We ran r2SCAN on barium nickel trioxide [P63cm] (temperature: 300, grain: 20) and found that its r2SCAN Boltzmann-transport lattice thermal conductivity κ<sub>l</sub> along the best-conducting direction at room temperature is 39.34 W/m·K, its direction-averaged phonon thermal conductivity of the isotopically pure crystal at room temperature from the Boltzmann transport equation with r2SCAN is 15.87 W/m·K, its proportion of heat-carrying phonon scattering due to four-phonon interactions in an r2SCAN BTE calculation at room temperature is 12.0 %, its Λ at κ<sub>cum</sub>/κ<sub>L</sub> = 0.5 (r2SCAN phonon BTE, 300 K) is 22.5 nm, its κ<sub>lat</sub> along the a axis at room temperature from the phonon Boltzmann equation in r2SCAN is 2.63 W/m·K and its lattice thermal conductivity along the b axis at room temperature (BTE, r2SCAN) is 2.63 W/m·K. We ran r2SCAN on ordered Ga<sub>1.5</sub>Al<sub>0.5</sub>O<sub>3</sub> [P-1] and found that its r2SCAN Boltzmann-transport lattice thermal conductivity κ<sub>l</sub> along the best-conducting direction at room temperature is 17.49 W/m·K. When MoInO<sub>3</sub> [P-1] (temperature: 300) is calculated with r2SCAN (remark: without scattering by spins), the r2SCAN Boltzmann-transport lattice thermal conductivity κ<sub>l</sub> along the best-conducting direction at room temperature is 4.00 W/m·K, the direction-averaged phonon thermal conductivity of the isotopically pure crystal at room temperature from the Boltzmann transport equation with r2SCAN is 3.38 W/m·K, the κ<sub>lat</sub> along the a axis at room temperature from the phonon Boltzmann equation in r2SCAN is 3.29 W/m·K, the lattice thermal conductivity along the b axis at room temperature (BTE, r2SCAN) is 2.60 W/m·K and the c-axis phonon thermal conductivity κ<sub>ph</sub> at room temperature (Boltzmann transport equation, r²SCAN meta-GGA) is 3.59 W/m·K. When Mg3ZnSe4 [Pmn21] (temperature: 300) is calculated with r²SCAN+rVV10, the r2SCAN Boltzmann-transport lattice thermal conductivity κ<sub>l</sub> along the best-conducting direction at room temperature is 11.87 W/m·K, the direction-averaged phonon thermal conductivity of the isotopically pure crystal at room temperature from the Boltzmann transport equation with r2SCAN is 12.36 W/m·K, the proportion of heat-carrying phonon scattering due to four-phonon interactions in an r2SCAN BTE calculation at room temperature is 15.7 %, the Λ at κ<sub>cum</sub>/κ<sub>L</sub> = 0.5 (r2SCAN phonon BTE, 300 K) is 112.1 nm, the κ<sub>lat</sub> along the a axis at room temperature from the phonon Boltzmann equation in r2SCAN is 11.64 W/m·K and the lattice thermal conductivity along the b axis at room temperature (BTE, r2SCAN) is 11.66 W/m·K. We ran r²SCAN+rVV10 on BeCd<sub>3</sub>Te<sub>4</sub> [P-43m] and found that its r2SCAN Boltzmann-transport lattice thermal conductivity κ<sub>l</sub> along the best-conducting direction at room temperature is 4.49 W/m·K. When Ta<sub>4</sub>CaO<sub>10</sub> [P1] is calculated with r2SCAN, the r2SCAN Boltzmann-transport lattice thermal conductivity κ<sub>l</sub> along the best-conducting direction at room temperature is 4.96 W/m·K. When Ca3Te2S [C2/c] is calculated with r²SCAN+rVV10, the r2SCAN Boltzmann-transport lattice thermal conductivity κ<sub>l</sub> along the best-conducting direction at room temperature is 2.51 W/m·K. We ran r²SCAN+rVV10 on Al$_2$BiAs [I$\bar{4}$2d] and found that its r2SCAN Boltzmann-transport lattice thermal conductivity κ<sub>l</sub> along the best-conducting direction at room temperature is 20.37 W/m·K. When Cu2InAlTe4 [I-4] is calculated with r2SCAN, the r2SCAN Boltzmann-transport lattice thermal conductivity κ<sub>l</sub> along the best-conducting direction at room temperature is 7.62 W/m·K. When zircon-type YAsO4 [I41/amd] is calculated with r2SCAN, the r2SCAN Boltzmann-transport lattice thermal conductivity κ<sub>l</sub> along the best-conducting direction at room temperature is 17.98 W/m·K. We ran r²SCAN+rVV10 on tetragonal InTlSe<sub>2</sub> [I4/mcm] and found that its r2SCAN Boltzmann-transport lattice thermal conductivity κ<sub>l</sub> along the best-conducting direction at room temperature is 1.49 W/m·K. We ran r²SCAN+rVV10 on ordered Cd<sub>0.2</sub>Zn<sub>0.8</sub>Se [I-4] (temperature: 300) and found that its r2SCAN Boltzmann-transport lattice thermal conductivity κ<sub>l</sub> along the best-conducting direction at room temperature is 8.51 W/m·K, its direction-averaged phonon thermal conductivity of the isotopically pure crystal at room temperature from the Boltzmann transport equation with r2SCAN is 8.52 W/m·K, its proportion of heat-carrying phonon scattering due to four-phonon interactions in an r2SCAN BTE calculation at room temperature is 14.7 %, its Λ at κ<sub>cum</sub>/κ<sub>L</sub> = 0.5 (r2SCAN phonon BTE, 300 K) is 207.0 nm, its κ<sub>lat</sub> along the a axis at room temperature from the phonon Boltzmann equation in r2SCAN is 8.51 W/m·K and its lattice thermal conductivity along the b axis at room temperature (BTE, r2SCAN) is 8.51 W/m·K.